HSE06 run on LiMn2IO6 (R3) finished: volumetric mass density = 4.841 g/cm3, mean NN distance = 1.910 Å, a-axis length = 5.326 Å, unit-cell parameter c = 14.23 Å, mean bond length between the Mn site and its 6 nearest neighbours = 2.059 Å
PBEsol run on Lu5Co4Cu (P4/mmm) finished: calculated bandgap = 0.00 eV